non-crystalline LaAlO3, one N2 molecule | rev-vdW-DF2 on r2SCAN+rVV10 geometries (remark: not checked against measurements; a learned potential made the glass; in some cells a lower path may be missing, or the gas only turns or shifts at the saddle, or one of the path's saddles is unconfirmed, so the barrier may be too low, or what the saddle joins is unconfirmed, or the barrier is only a lower bound for its path, or counted from a lower form of the glass, or the top is approximate, as no saddle converged) | median percolation barrier for diffusion through 5 glass cells, each measured from its deepest site: 2.12 eV